| Crystal | Space group | Case | Method | Remark | ω_max(Γ) [cm⁻¹] |
|---|---|---|---|---|---|
| orthorhombic MgPt2In | Pmm2 | - | hybrid DFT (HSE06) | without LO-TO splitting | 244 |
| CsNaMg2Sb2 | P-3m1 | - | SevenNet-l3i5 (machine-learned potential) | without LO-TO splitting | 199 |
| tetragonal LiLa2AuO2Te2 | P-4m2 | - | DFT (r2SCAN) | without LO-TO splitting | 408 |
| tetragonal Nb4Mo | I4/m | +1% (001) biaxial strain | DFT (r2SCAN) | without LO-TO splitting | 218 |
| rhombohedral KY2BiO6 | R3 | at p = 8 GPa | r2SCAN+D3(BJ) | without LO-TO splitting | 676 |
| CuGa3P2Te2 | P-4m2 | on the lattice of CuIn3P2Te2 | DFT (PBEsol) | without LO-TO splitting | 282 |
| tetragonal Co2FeAl | P4/mmm | - | PET-OMat-S (machine-learned potential) | without LO-TO splitting | 363 |
| monoclinic ZrSnSe2Te2 | P2/m | - | r2SCAN+rVV10 | without LO-TO splitting | 230 |
| cubic ZrCr2Mn | F-43m | - | HISS | without LO-TO splitting | 280 |
| tetragonal Lu2WO6 | I-42m | - | DFT (PBEsol) | without LO-TO splitting | 979 |
| V2Ni2PtPd | Pmm2 | - | hybrid DFT (HSE06) | without LO-TO splitting | 281 |
| trigonal Sr3Ti2ZrO9 | P-3m1 | - | DFT (PBEsol) | without LO-TO splitting | 845 |